DFT results

| Compound | Case | Method | Remark | Molecular E_ads, negative for exothermic adsorption [eV] |
|---|---|---|---|---|
| (101) surface of α-cristobalite SiO2 with 4.9 single Si-OH groups per nm² | HfCl4 adsorbed on a full inhibitor layer of (dimethylamino)trimethylsilane (bound by SiMe3(NMe2) + H* → SiC3H9* + C2H7N; 2.5 per nm²), 1.63 nm² periodic slab model | HSE06-D3(BJ)//r2SCAN+rVV10 | not checked against measurements | -0.50 |
| clean Ru(0001) surface | H2O adsorbed on a full inhibitor layer of pivalic acid (bound by tBuCOOH → C5H9O2* + ½ H2; 3.8 per nm²), 1.57 nm² periodic slab model | optB88-vdW//r2SCAN+rVV10 | r2SCAN+rVV10 missed its lab check on layers' densities and losses | -0.94 |
| TiN(111), with a full layer of O in the places of the next N, and H on one O in three, carrying the product of Ru(chd)(CO)3 → Ru(chd)(CO)2* + CO | H2 adsorbed, 0.93 nm² cell | optB88-vdW//r2SCAN+rVV10 | not checked against measurements | -0.15 |
| clean W(110) surface | H2O adsorbed on a full inhibitor layer of (diethylamino)trimethylsilane (bound by SiMe3(NEt2) → SiC7H18N* + ½ H2; 2.0 per nm²), 1.48 nm² periodic slab model | rev-vdW-DF2//r2SCAN+rVV10 | r2SCAN+rVV10 missed its lab check on layers' densities and losses | -0.21 |